Relaxed structures from a DFT study of the ligand transfer F* + TaCl5 → Cl* + TaFCl4, which hands Cl to a top Al atom (originally bonded to 3 O and 3 F) on fluorinated α-Al2O3(0001), with 15.3 F per nm²

They can include metastable forms and reference structures, such as a clean host or a free molecule. Learned potentials proposed many of the starting structures, and made any amorphous part.

A slab (42 Al, 5 Cl, 42 F, 42 O and 1 Ta atoms), relaxed in r2SCAN+rVV10 with the first 28 atoms held:
132
Lattice="12.5758 0 0 -6.2879 10.891 0 0 0 25" pbc="T T F"
F 10.91 0.639 6
F 1.387 1.123 6.001
F 3.873 1.349 6.001
F 6.419 2.195 6.001
F 9.472 2.679 6
F -0.618 2.905 6
F 1.928 3.751 6
F 4.981 4.235 6
F 7.466 4.461 6
F -2.563 5.307 6
F 0.489 5.791 6
F 2.975 6.017 6
F 5.521 6.863 6
F -4.002 7.347 6
F -1.516 7.573 6
F 1.03 8.419 6.001
F 4.082 8.903 6
F 6.568 9.129 6
F -3.462 9.975 6
F -0.409 10.459 6
F 2.077 10.684 6
Al 5.391 1.038 6.824
Al 0.899 2.593 6.824
Al 8.984 4.149 6.824
Al 4.492 5.705 6.824
Al 0.001 7.261 6.824
Al -4.491 8.817 6.824
Al 3.594 10.373 6.824
Al 2.696 0.519 7.153
Al 10.78 2.075 7.152
Al 6.289 3.631 7.152
Al 1.797 5.186 7.152
Al -2.694 6.742 7.152
Al 5.39 8.298 7.153
Al 0.899 9.854 7.153
O 4.28 0.076 8.066
O 6.778 0.556 8.066
O 9.605 0.924 8.066
O -0.212 1.632 8.066
O 2.287 2.112 8.065
O 5.114 2.48 8.065
O 7.873 3.188 8.066
O 10.371 3.668 8.066
O 0.622 4.036 8.066
O 3.381 4.744 8.066
O 5.88 5.224 8.066
O 8.707 5.591 8.065
O -1.11 6.299 8.066
O 1.389 6.779 8.066
O 4.215 7.147 8.066
O 6.975 7.856 8.066
O -3.103 8.335 8.065
O -0.276 8.703 8.066
O 2.483 9.411 8.066
O 4.981 9.891 8.066
O -4.768 10.259 8.066
Al 0 0 8.881
Al 8.085 1.556 8.881
Al 3.595 3.112 8.879
Al -0.898 4.668 8.882
Al 7.187 6.224 8.881
Al 2.695 7.779 8.882
Al -1.795 9.335 8.881
Al 5.391 1.036 9.425
Al 0.899 2.594 9.425
Al 8.984 4.149 9.425
Al 4.492 5.706 9.426
Al 0.001 7.261 9.426
Al -4.491 8.816 9.425
Al 3.594 10.372 9.426
O 8.361 0.113 10.243
O 11.188 0.482 10.241
O 1.113 0.962 10.241
O 3.87 1.669 10.239
O 6.697 2.038 10.241
O 9.197 2.517 10.241
O -0.621 3.225 10.242
O 2.206 3.594 10.243
O 4.706 4.073 10.24
O 7.464 4.78 10.241
O -2.285 5.15 10.241
O 0.215 5.628 10.243
O 2.972 6.336 10.243
O 5.799 6.706 10.242
O 8.298 7.184 10.241
O -1.519 7.891 10.241
O 1.307 8.262 10.243
O 3.807 8.74 10.242
O 6.565 9.448 10.241
O -3.183 9.817 10.239
O -0.684 10.296 10.242
Al 2.696 0.518 11.155
Al 10.779 2.075 11.161
Al 6.29 3.632 11.16
Al 1.797 5.186 11.165
Al -2.694 6.741 11.162
Al 5.391 8.298 11.164
Al 0.898 9.853 11.164
Al 0.002 0 11.476
Al 8.085 1.556 11.476
Al 3.595 3.113 11.473
Al -0.897 4.667 11.477
Al 7.187 6.224 11.477
Al 2.696 7.779 11.477
Al -1.797 9.334 11.478
F 7.056 0.402 12.312
F 9.6 1.243 12.31
F -0.485 1.47 12.308
F 2.571 1.956 12.314
F 5.11 2.799 12.305
F 7.599 3.024 12.311
F -1.926 3.512 12.31
F 0.617 4.352 12.312
F 3.109 4.579 12.312
F 6.158 5.068 12.309
F 8.702 5.908 12.31
F -1.383 6.136 12.311
F 1.667 6.624 12.312
F 4.211 7.467 12.311
F 6.702 7.693 12.311
F -2.827 8.178 12.306
F -0.282 9.023 12.313
F 2.209 9.248 12.311
F 5.261 9.737 12.312
F -4.769 10.576 12.304
F -2.28 10.808 12.301
Cl 4.93 1.237 15.11
Cl 0.95 1.266 15.187
Cl -3.366 9.592 15.28
Ta 2.958 0.849 16.161
Cl 2.983 3.019 16.98
Cl 3 0.018 18.265

A slab (42 Al, 5 Cl, 42 F, 42 O and 1 Ta atoms), relaxed in r2SCAN+rVV10 with the first 28 atoms held:
132
Lattice="12.5758 0 0 -6.2879 10.891 0 0 0 25" pbc="T T F"
F 10.91 0.639 6
F 1.387 1.123 6.001
F 3.873 1.349 6.001
F 6.419 2.195 6.001
F 9.472 2.679 6
F -0.618 2.905 6
F 1.928 3.751 6
F 4.981 4.235 6
F 7.466 4.461 6
F -2.563 5.307 6
F 0.489 5.791 6
F 2.975 6.017 6
F 5.521 6.863 6
F -4.002 7.347 6
F -1.516 7.573 6
F 1.03 8.419 6.001
F 4.082 8.903 6
F 6.568 9.129 6
F -3.462 9.975 6
F -0.409 10.459 6
F 2.077 10.684 6
Al 5.391 1.038 6.824
Al 0.899 2.593 6.824
Al 8.984 4.149 6.824
Al 4.492 5.705 6.824
Al 0.001 7.261 6.824
Al -4.491 8.817 6.824
Al 3.594 10.373 6.824
Al 2.696 0.519 7.153
Al 10.78 2.075 7.152
Al 6.289 3.63 7.153
Al 1.797 5.186 7.153
Al -2.694 6.742 7.153
Al 5.39 8.298 7.153
Al 0.899 9.854 7.153
O 4.28 0.076 8.065
O 6.778 0.556 8.066
O 9.605 0.924 8.066
O -0.212 1.632 8.065
O 2.287 2.112 8.066
O 5.114 2.48 8.066
O 7.873 3.188 8.066
O 10.371 3.668 8.066
O 0.622 4.036 8.066
O 3.382 4.744 8.066
O 5.88 5.224 8.066
O 8.707 5.591 8.066
O -1.11 6.3 8.066
O 1.388 6.78 8.066
O 4.215 7.147 8.066
O 6.975 7.855 8.066
O -3.103 8.335 8.066
O -0.276 8.703 8.066
O 2.483 9.412 8.066
O 4.982 9.892 8.065
O -4.768 10.259 8.065
Al 0.001 0 8.879
Al 8.085 1.556 8.882
Al 3.594 3.112 8.881
Al -0.897 4.668 8.88
Al 7.187 6.223 8.881
Al 2.695 7.78 8.881
Al -1.796 9.336 8.881
Al 5.391 1.038 9.426
Al 0.899 2.593 9.425
Al 8.983 4.149 9.426
Al 4.492 5.705 9.425
Al 0 7.261 9.426
Al -4.49 8.816 9.425
Al 3.594 10.373 9.425
O 8.362 0.113 10.242
O 11.189 0.483 10.241
O 1.112 0.961 10.24
O 3.87 1.67 10.24
O 6.698 2.039 10.242
O 9.198 2.517 10.243
O -0.621 3.224 10.243
O 2.206 3.595 10.241
O 4.705 4.073 10.243
O 7.463 4.78 10.242
O -2.286 5.15 10.243
O 0.214 5.629 10.241
O 2.972 6.336 10.242
O 5.799 6.706 10.242
O 8.299 7.185 10.242
O -1.519 7.892 10.243
O 1.307 8.262 10.242
O 3.807 8.74 10.241
O 6.565 9.447 10.24
O -3.184 9.817 10.239
O -0.683 10.295 10.24
Al 2.697 0.519 11.159
Al 10.78 2.074 11.164
Al 6.288 3.63 11.164
Al 1.798 5.187 11.161
Al -2.695 6.743 11.165
Al 5.39 8.297 11.16
Al 0.899 9.854 11.164
Al 8.085 1.556 11.478
Al 3.594 3.112 11.477
Al -0.899 4.668 11.475
Al 7.187 6.224 11.477
Al 2.695 7.78 11.477
Al -1.795 9.335 11.476
Al -6.286 10.888 11.472
F 7.056 0.402 12.311
F 9.601 1.242 12.311
F -0.484 1.463 12.314
F 2.56 1.957 12.305
F 5.108 2.798 12.311
F 7.599 3.025 12.311
F -1.923 3.511 12.313
F 0.617 4.357 12.308
F 3.105 4.579 12.313
F 6.157 5.069 12.311
F 8.701 5.911 12.312
F -1.384 6.136 12.312
F 1.667 6.624 12.311
F 4.21 7.465 12.31
F 6.7 7.693 12.312
F -2.825 8.182 12.311
F -0.281 9.021 12.311
F 2.21 9.248 12.311
F 5.255 9.736 12.304
F -4.771 10.578 12.307
F -2.278 10.808 12.302
Cl 0.888 2.862 15.082
Cl 6.626 9.848 15.265
Cl 3.149 0.562 15.386
Ta 1.011 0.905 16.218
Cl 11.439 1.238 17.025
Cl 1.82 0.904 18.334

A slab (42 Al, 5 Cl, 42 F, 42 O and 1 Ta atoms), relaxed in r2SCAN+rVV10 with the first 28 atoms held:
132
Lattice="12.5758 0 0 -6.2879 10.891 0 0 0 25" pbc="T T F"
F 10.91 0.639 6
F 1.387 1.123 6.001
F 3.873 1.349 6.001
F 6.419 2.195 6.001
F 9.472 2.679 6
F -0.618 2.905 6
F 1.928 3.751 6
F 4.981 4.235 6
F 7.466 4.461 6
F -2.563 5.307 6
F 0.489 5.791 6
F 2.975 6.017 6
F 5.521 6.863 6
F -4.002 7.347 6
F -1.516 7.573 6
F 1.03 8.419 6.001
F 4.082 8.903 6
F 6.568 9.129 6
F -3.462 9.975 6
F -0.409 10.459 6
F 2.077 10.684 6
Al 5.391 1.038 6.824
Al 0.899 2.593 6.824
Al 8.984 4.149 6.824
Al 4.492 5.705 6.824
Al 0.001 7.261 6.824
Al -4.491 8.817 6.824
Al 3.594 10.373 6.824
Al 2.696 0.519 7.153
Al 10.78 2.075 7.153
Al 6.289 3.631 7.153
Al 1.797 5.186 7.153
Al -2.694 6.742 7.153
Al 5.39 8.298 7.153
Al 0.899 9.854 7.153
O 4.28 0.076 8.066
O 6.778 0.556 8.066
O 9.605 0.924 8.066
O -0.212 1.632 8.066
O 2.287 2.112 8.066
O 5.114 2.48 8.065
O 7.873 3.188 8.066
O 10.371 3.668 8.066
O 0.622 4.036 8.066
O 3.381 4.744 8.066
O 5.88 5.224 8.066
O 8.706 5.592 8.066
O -1.11 6.3 8.066
O 1.389 6.78 8.066
O 4.215 7.147 8.066
O 6.974 7.855 8.066
O -3.103 8.335 8.066
O -0.276 8.703 8.066
O 2.483 9.411 8.066
O 4.982 9.891 8.066
O -4.768 10.259 8.066
Al 0 0 8.88
Al 8.086 1.556 8.882
Al 3.594 3.112 8.881
Al -0.897 4.668 8.881
Al 7.187 6.223 8.882
Al 2.696 7.78 8.881
Al -1.795 9.335 8.881
Al 5.392 1.038 9.425
Al 0.899 2.594 9.425
Al 8.983 4.149 9.426
Al 4.492 5.705 9.426
Al 0.001 7.261 9.426
Al -4.491 8.815 9.425
Al 3.593 10.372 9.426
O 8.361 0.113 10.242
O 11.188 0.483 10.241
O 1.112 0.96 10.24
O 3.871 1.67 10.238
O 6.698 2.039 10.241
O 9.197 2.517 10.242
O -0.621 3.225 10.242
O 2.206 3.594 10.242
O 4.706 4.074 10.242
O 7.463 4.781 10.242
O -2.286 5.15 10.241
O 0.214 5.629 10.241
O 2.972 6.336 10.242
O 5.799 6.706 10.242
O 8.298 7.184 10.241
O -1.519 7.892 10.241
O 1.307 8.262 10.242
O 3.807 8.74 10.24
O 6.567 9.449 10.244
O -3.185 9.817 10.24
O -0.685 10.296 10.242
Al 2.697 0.519 11.148
Al 10.779 2.076 11.163
Al 6.29 3.631 11.163
Al 1.797 5.186 11.164
Al -2.694 6.742 11.162
Al 5.389 8.297 11.163
Al 0.898 9.854 11.164
Al 12.572 0 11.477
Al 8.085 1.556 11.478
Al 3.595 3.114 11.477
Al -0.898 4.668 11.476
Al 7.187 6.225 11.478
Al 2.695 7.779 11.477
Al -1.796 9.335 11.477
F 7.055 0.402 12.311
F 9.6 1.242 12.311
F -0.484 1.47 12.308
F 2.562 1.953 12.302
F 5.11 2.797 12.308
F 7.6 3.025 12.31
F -1.926 3.513 12.312
F 0.617 4.356 12.309
F 3.106 4.578 12.313
F 6.158 5.069 12.311
F 8.702 5.91 12.311
F -1.384 6.137 12.31
F 1.666 6.625 12.311
F 4.209 7.465 12.31
F 6.701 7.694 12.311
F -2.828 8.179 12.305
F -0.283 9.023 12.313
F 2.209 9.248 12.311
F 5.252 9.736 12.304
F -4.772 10.589 12.318
F -2.284 10.809 12.303
Cl 1.033 2.634 15.089
Cl -3.376 9.519 15.221
Cl 4.022 1.597 15.301
Cl 6.213 10.57 15.32
Ta 1.971 0.653 15.779
Cl 1.95 0.715 18.008

A molecule (4 Cl, 1 F and 1 Ta atoms), relaxed in r2SCAN+rVV10:
6
pbc="F F F"
F -1.257 0.213 -1.402
Ta -0.033 0.006 -0.037
Cl -0.587 -2.245 -0.045
Cl 0.364 2.282 -0.21
Cl -0.63 0.211 2.136
Cl 2.143 -0.469 -0.442

A molecule (4 Cl, 1 F and 1 Ta atoms), relaxed in r2SCAN+rVV10:
6
pbc="F F F"
F 0.653 1.508 0.993
Ta 0.015 0.035 0.023
Cl -0.776 -1.785 -1.177
Cl 0.343 -1.245 1.863
Cl -1.944 1.141 -0.252
Cl 1.708 0.346 -1.451

A slab (42 Al, 5 Cl, 42 F, 42 O and 1 Ta atoms), relaxed in r2SCAN+rVV10 with the first 28 atoms held:
132
Lattice="12.5758 0 0 -6.2879 10.891 0 0 0 25" pbc="T T F"
F 10.91 0.639 6
F 1.387 1.123 6.001
F 3.873 1.349 6.001
F 6.419 2.195 6.001
F 9.472 2.679 6
F -0.618 2.905 6
F 1.928 3.751 6
F 4.981 4.235 6
F 7.466 4.461 6
F -2.563 5.307 6
F 0.489 5.791 6
F 2.975 6.017 6
F 5.521 6.863 6
F -4.002 7.347 6
F -1.516 7.573 6
F 1.03 8.419 6.001
F 4.082 8.903 6
F 6.568 9.129 6
F -3.462 9.975 6
F -0.409 10.459 6
F 2.077 10.684 6
Al 5.391 1.038 6.824
Al 0.899 2.593 6.824
Al 8.984 4.149 6.824
Al 4.492 5.705 6.824
Al 0.001 7.261 6.824
Al -4.491 8.817 6.824
Al 3.594 10.373 6.824
Al 2.696 0.519 7.153
Al 10.78 2.075 7.153
Al 6.289 3.631 7.153
Al 1.798 5.186 7.153
Al -2.694 6.742 7.153
Al 5.391 8.298 7.153
Al 0.899 9.854 7.153
O 4.28 0.077 8.066
O 6.778 0.556 8.066
O 9.605 0.924 8.065
O -0.211 1.632 8.065
O 2.287 2.112 8.066
O 5.114 2.48 8.066
O 7.873 3.188 8.066
O 10.371 3.668 8.065
O 0.622 4.036 8.065
O 3.381 4.744 8.066
O 5.88 5.224 8.066
O 8.706 5.592 8.066
O -1.11 6.3 8.066
O 1.389 6.779 8.066
O 4.215 7.147 8.066
O 6.975 7.855 8.066
O -3.103 8.335 8.066
O -0.277 8.703 8.066
O 2.483 9.412 8.066
O 4.981 9.891 8.066
O -4.768 10.259 8.066
Al 0.001 0 8.882
Al 8.085 1.557 8.88
Al 3.594 3.112 8.882
Al -0.897 4.668 8.88
Al 7.187 6.224 8.882
Al 2.695 7.78 8.881
Al -1.796 9.336 8.881
Al 5.391 1.038 9.426
Al 0.9 2.593 9.425
Al 8.983 4.151 9.426
Al 4.492 5.705 9.426
Al 0 7.261 9.426
Al -4.491 8.817 9.426
Al 3.594 10.372 9.425
O 8.363 0.113 10.243
O 11.189 0.482 10.24
O 1.112 0.961 10.241
O 3.871 1.669 10.242
O 6.697 2.039 10.242
O 9.197 2.517 10.239
O -0.62 3.225 10.24
O 2.205 3.594 10.242
O 4.705 4.073 10.242
O 7.463 4.781 10.242
O -2.286 5.151 10.241
O 0.214 5.629 10.242
O 2.972 6.335 10.243
O 5.798 6.706 10.242
O 8.299 7.185 10.242
O -1.519 7.892 10.244
O 1.308 8.262 10.242
O 3.807 8.74 10.241
O 6.564 9.448 10.24
O -3.182 9.818 10.239
O -0.683 10.297 10.242
Al 2.697 0.518 11.161
Al 10.781 2.075 11.155
Al 6.288 3.632 11.164
Al 1.797 5.185 11.164
Al -2.695 6.743 11.165
Al 5.39 8.298 11.163
Al 0.9 9.855 11.163
Al 8.085 1.557 11.475
Al 3.593 3.11 11.478
Al -0.898 4.669 11.475
Al 7.186 6.225 11.478
Al 2.696 7.777 11.475
Al -1.795 9.336 11.477
Al -6.285 10.889 11.478
F 7.061 0.401 12.313
F 9.602 1.248 12.309
F -0.487 1.469 12.308
F 2.564 1.955 12.311
F 5.109 2.798 12.311
F 7.601 3.025 12.31
F -1.93 3.513 12.304
F 0.614 4.354 12.312
F 3.106 4.579 12.312
F 6.157 5.07 12.311
F 8.701 5.911 12.311
F -1.384 6.136 12.312
F 1.667 6.624 12.311
F 4.209 7.468 12.313
F 6.7 7.693 12.311
F -2.826 8.182 12.312
F -0.28 9.023 12.312
F 2.21 9.246 12.31
F 5.255 9.737 12.305
F -4.766 10.569 12.299
F -2.278 10.805 12.309
Cl 3.388 10.483 15.082
Cl -0.653 2.867 15.281
Cl -5.966 10.668 15.283
Ta 11.11 0.954 16.191
Cl 9.309 2.136 17.045
Cl 11.765 0.377 18.279
